First-principles data

Ca5TeSe4 [Immm] | DFT (PBEsol) | vt (polycrystal) 2.828 km/s | Debye temperature ΘD from the average sound velocity 313.0 K
pyrite PdSe2, at 4 GPa | DFT (PBEsol) | a-axis length 6.072 Å | density ρ 7.843 g/cm³ | avg. NN distance rNN 2.500 Å | minimum first-shell distance around Pd 2.531 Å | longest center-to-vertex distance in the Pd coordination polyhedron 2.531 Å | relative volume change -3.933 %; vs measured: PdSe2 (distorted pyrite-type orthorhombic, Pbca) at ambient pressure: density = 6.77 g/cm³
Al2BP3 [I-4m2, #119] | HSE12 | calculated electronic band gap 1.9 eV
LaLiSTe [R-3m], -0.75% biaxial strain in the (10-10) plane | hybrid DFT (HSE06) | calculated minimum direct energy gap 3.260 eV | strain-induced change in total energy 0.661 meV/atom | average in-plane stress (σxx + σyy)/2 (tensile > 0) -0.516 GPa